First-principles data

compound & space group & functional & result \\
\hline
triclinic InScZnSSe3 & P1 & r²SCAN & mean atomic volume 27.0 Å³ per atom \\
hexagonal Nb3Ta2CN4 & P-6m2 & LDA & N(E) within ~0.2 eV of E_F 0.296 states/eV per atom \\